We ran HSE06 hybrid DFT on the (10-10) surface of D019 Fe3Ge in P63/mmc (4.4 Å film) and found that its work function φ is 4.74 eV.